compound & case & theory & remark & d(H–H) at the defect [Å] \\
\hline
beta-gallia & H_{i}-H_{i} pair, Cs-symmetric defect, net charge 0 & RPBE at r2SCAN's lattice & the structure may be metastable in r2SCAN & 0.741 \\